hexagonal AsTeCl (P6_3mc) | HSE06+D3 | formation enthalpy -0.3 eV per atom
LuMgRhSn (F-43m) | DFT-r2SCAN | formation enthalpy -0.6 eV per atom
orthorhombic RbGa3S5 (I2_12_12_1) | DFT-r2SCAN (remark: the crystal is unstable) | negative of the reaction energy for O2 uptake 4.22 eV per molecule
tetragonal CsRb4Br5 (I4/mmm) | r2SCAN+rVV10 | mass density 3.48 g/cc | energy above the lowest-energy combination of other phases 18 meV per atom | cohesive energy Ec 3.13 eV per atom
Na3Nb5O10 (C2) | DFT-r2SCAN | formation enthalpy -2.6 eV per atom
hexagonal Ti3Ni3BP2 (P-62m) | DFT-r2SCAN | mass density 6.20 g/cc | energy above the lowest-energy combination of other phases 73 meV per atom | cohesive energy Ec 5.50 eV per atom | density of states at the Fermi level 0.55 per eV per atom
rhombohedral HgSnSe2 (R-3m) | r2SCAN+rVV10 | incompressibility 27 GPa
Pa3As4 (I-43d) | DFT-r2SCAN | total magnetic moment per atom 0.4 μB per atom
tetragonal BaMgSi2O6 (P4/mmm) | r2SCAN+U | mass density 3.55 g/cc
Hg (Pm-3m) | DFT-r2SCAN | formation enthalpy 0.0 eV per atom
monoclinic PaHfS4 (C2/m) | r2SCAN+rVV10 (remark: the magnetic order is undecided) | maximum magnetic moment on an individual atom 0.68 Bohr magnetons | saturation magnetization 0.08 T | magnitude of the spin polarization at the Fermi level 86 % | energetic preference for ferromagnetism over the lowest-lying alternative ordering 3 meV per magnetic atom
cubic LiCuS (F-43m) | DFT-r2SCAN | r2SCAN high-frequency relative permittivity 6.46
hexagonal U5IrTe3 (P6_3/mcm) | DFT-PBE | maximum magnetic moment on an individual atom 2.39 Bohr magnetons | saturation magnetization 0.38 T | magnitude of the spin polarization at the Fermi level 43 % | energetic preference for ferromagnetism over the lowest-lying alternative ordering -1 meV per magnetic atom
trigonal LaYNi2P2 (P-3m1) | DFT-r2SCAN | volume per atom 18 Å³/atom
tetragonal LiAlI4 (P-42c) | r2SCAN+rVV10 | total magnetic moment per atom 0.0 μB per atom
CsKVF7 (Pmmn) | r2SCAN+U | volume per atom 17 Å³/atom